First-principles data

orthorhombic ZrMo2O8(110) surface, terminated by O over O, O and Mo, from the bulk band edges
functional: HSE06 hybrid DFT
E_vac − E_CBM: 5.5 eV

RbHSO4 (space group Pc, monoclinic), V(O)
functional: HSE06 hybrid DFT
remark: further charges may be stable
(+/2+) level relative to the valence band maximum: 1.09 eV
(+/2+) level's depth below the conduction band minimum: 6.28 eV
(0/+) level relative to the valence band maximum: 1.52 eV
(0/+) level's depth below the conduction band minimum: 5.85 eV

AgCuAl2S4 (space group I-42m, tetragonal), Mg(Al), at the defect's most favorable μ limit
functional: r2SCAN with HSE06 band edges
ΔHf (EF = E_VBM + Eg/2): -0.27 eV

HgP2 (space group R3m), (0001) surface, ending in Hg over P, from the bulk band edges
functional: HSE06 hybrid DFT
E_vac − E_CBM: 4.3 eV

Y0.125Gd0.875TiO3 (space group Pnma, orthorhombic), configurationally random alloy
functional: r2SCAN+U
average volume per atom: 12 Å³/atom

Ti3As(001) surface (space group P4_2/n, tetragonal), terminated by Ti (out of TiAs) over As (out of TiAs) and Ti
functional: r2SCAN meta-GGA
work function: 3.9 eV

Tm3Os(001) surface (space group Pnma, orthorhombic), terminated by Os over Tm
functional: r2SCAN meta-GGA
mean tensile surface stress (τ11 + τ22)/2: -0.7 N/m

monoclinic HfO2 (space group P21/c), Ca on Hf's site next to Mg on Hf's site
functional: PBE0
remark: the host may rearrange around Ca_Hf–Mg_Hf(-2)
binding energy (positive = bound) for (Ca(Hf)-Mg(Hf)) (q = -2) formed from Ca(Hf) (q = -2) + Mg(Hf) (q = 0): 0.81 eV

HgSnSe(111) surface (space group Cmme, orthorhombic), terminated by a half-occupied layer of Hg over Sn
functional: r2SCAN+rVV10
E_surf: 0.5 J m⁻²

CuGa2AsTe2 (space group I-4m2, tetragonal), N(Te)
functional: DD-RSH-CAM
(−/0) level relative to the valence band maximum: 0.03 eV
(−/0) level's depth below the conduction band minimum: 1.14 eV

BaLa2PtO5 (space group P4/mbm, tetragonal), Pt(La), at the defect's most favorable μ limit
functional: r2SCAN with HSE06 band edges
defect formation energy ΔHD,q (q = 0, EF = EV): 2.50 eV
defect formation energy ΔHD,q (q = -1, EF = EV): 3.48 eV
defect formation energy ΔHD,q (q = -2, EF = EV): 5.26 eV
defect formation energy ΔHD,q (q = -3, EF = EV): 7.33 eV

bytízite (Cu3SbSe3), Se(Sb)
functional: r2SCAN with HSE06 band edges
(−/+) level relative to the valence band maximum: 0.35 eV
(−/+) level's depth below the conduction band minimum: 0.96 eV

monoclinic ZrO2, B diffusing interstitially, 3+ charge state
functional: r2SCAN meta-GGA
migration barrier along [0 0 1]: 0.60 eV
upper bound on the migration barrier in the (1 0 0) plane: 1.10 eV
activation barrier for 3D migration (upper bound): 3.06 eV

PtS2 (space group R-3m), S vacancy
functional: r2SCAN+rVV10 with HSE06 band edges
(0/+) level relative to the valence band maximum: 0.38 eV
(−/0) level relative to the valence band maximum: 1.34 eV
(−/0) level's depth below the conduction band minimum: 0.42 eV
(2−/−) level relative to the valence band maximum: 1.75 eV
(2−/−) level's depth below the conduction band minimum: 0.01 eV

Cu2Ga2SeS3 (space group C2), N on Se's site
functional: r2SCAN with HSE06 band edges
number of unpaired electrons (q = 0): 1
number of unpaired electrons (q = -1): 0.00

SrMg3TiN4 (space group I4_1/a, tetragonal), Mg(Sr)
functional: DD-RSH-CAM
(0/+) level relative to the valence band maximum: 0.59 eV
(0/+) level's depth below the conduction band minimum: 3.48 eV
(−/0) level relative to the valence band maximum: 3.70 eV
(−/0) level's depth below the conduction band minimum: 0.37 eV
(2−/−) level relative to the valence band maximum: 3.93 eV
(2−/−) level's depth below the conduction band minimum: 0.14 eV